Simulation summary

tetragonal MgIn2GeN4 (No. 121), -1.5% biaxial strain parallel to (100), zero out-of-plane strain | r²SCAN | lowest zone-center optical phonon frequency (negative if imaginary): 144.9 cm⁻¹